Hf [P63/mmc], Mn migration by the interstitial mechanism by optB86b-vdW on r²SCAN geometries (remark: the same calculation in r2SCAN missed its lab check) -> energy of the highest transition state relative to the substitutional impurity 1.21 eV
gas-phase protolysis Rh(EtCp)(cod) + HCl → Rh(cod)Cl + EtCpH, EtCpH: 1-ethylcyclopentadiene, cod: 1,5-cyclooctadiene by r²SCAN-D4//ωB97X-D3(BJ) (remark: the same calculation in ωB97M-V missed its lab check on activation energies; the saddle lies below the separated products) -> activation enthalpy at 298 K relative to the separated reactants on the singlet surface 46.3 kJ mol⁻¹
Si dangling bond with three Si back-bonds in the presence of added OH, near the HfSiO4/Si(001) interface, 0.7 Å deep in Si, interface 1, top HfSiO4/Si(001) interface by DFT-r2SCAN (remark: one site in one model; the site was built around H, so may be tight; a lower structure may be missing; its depth differs with its charge; not checked against measurements) -> passivation energy with atoms taken from or released to O2 and H2 molecules, E_F at mid-gap of Si (negative exothermic) -4.13 eV, energy change on passivation by H2O, giving off 1/2 H2, with the Fermi level at the centre of the silicon band gap (negative if energy is released) -1.64 eV
surface-hydroxylated α-Al2O3(0001) with bridge-bonded OH at an areal density of 15.3 nm⁻², band of the bend of CH bonded to two C and Ru (mixed with the bend of OH bonded to two Al; the 5th highest in wavenumber of 5 such; 5 modes per cell) at the reacting site after the step O-H* + Ru(EtCp)2 → O-Ru(EtCp)* + EtCpH, supercell cross-section 1.4 nm² by r²SCAN+rVV10 (remark: not checked against measurements; the product may have lower forms) -> integrated IR absorption intensity per cell, polarised along the surface normal 130 km/mol
phosphorus in place of an titanium atom in amorphous Ti42Si8N50, arithmetic mean over sites by RPBE on r²SCAN geometries (remark: not checked against measurements; a learned potential made the glass; sites were chosen for an easy hop of the host's atom) -> migration energy for exchange with a neighbouring Ti vacancy 1.27 eV
Si-terminated hexagonal MoSi2(10-11) with adsorbed PH3 by r²SCAN+rVV10//rev-vdW-DF2 (remark: the same calculation in rev-vdW-DF2 missed its lab check) -> E_ad (negative = bound) -1.13 eV
zinc blende GaN with Be on 12.5% of the cation sites and Hf on 12.5% of the cation sites, stress-free, one quasi-random Ga36Be6Hf6N48 cell by DFT-PBEsol (remark: not checked against measurements) -> relative energy with respect to the wurtzite phase 3.4 meV per formula unit
c-BN, S at the N position paired with an interstitial H atom, defect charge 0, point group C3v by PBEsol at r²SCAN's lattice -> H-B bond distance at the defect site 1.163 Å
amorphous In-Ga-O with In:Ga = 1:2, Ga atom (bonded to 4 O at 1.81 to 1.90 Å) (the lower in coupling of 2 such), pristine, quenched model 6 by HSE06 on r²SCAN geometries (remark: such values missed their lab check; a learned potential made the glass) -> ⁷¹Ga quadrupole coupling constant (C_Q) -17.1 MHz
hydroxylated hexagonal La2O3(0001) surface with 10.0 OH/nm², reaction O-H* + AlMe3 → O-AlMe2* + CH4 (first ligand exchange), periodic surface cell, 1.20 nm² by r²SCAN+rVV10 (remark: not checked against measurements; other bonds change too) -> reaction energy ΔE, separated reactants → separated products -3.29 eV, energy of the adsorbed products relative to the separated reactants, before desorption -3.52 eV, desorption energy of the gas-phase product 0.23 eV
GaAs, Si at the As position paired with a Ga vacancy defect, charge -1, spin 1/2, about Cs symmetry, nucleus: Ga with 4 As at 2.45 to 2.47 Å, 2.46 Å from the atom with the most spin by DD-PBE0 on HSE06 geometries (remark: this charge is never the stable one) -> Voronoi spin population of the atom 0.013 electrons
dangling bond on an O atom bonded to three Hf, near the interface between amorphous HfO2 and 1L MoS2, 1.4 Å into the amorphous HfO2 from interface 2, total charge +1, reaction: O-H + H on an anion → bare O + H2 by r²SCAN+rVV10 (remark: one path at one site in one model; not checked against measurements) -> energy of the initial state relative to the neutral dangling bond alone, H2 in the gas and a hole at the valence edge of monolayer MoS2 -4.76 eV